First-principles data

RPBE//rev-vdW-DF2 run on SiCl2 on Si-terminated NiSi2(111) (remark: the same calculation in rev-vdW-DF2 missed its lab check on binding energies) finished: harmonic free energy of adsorption at 10 Pa (200 °C) = 0.12 eV, harmonic free energy of adsorption at 10 Pa (300 °C) = 0.37 eV, harmonic free energy of adsorption at 10 Pa (400 °C) = 0.63 eV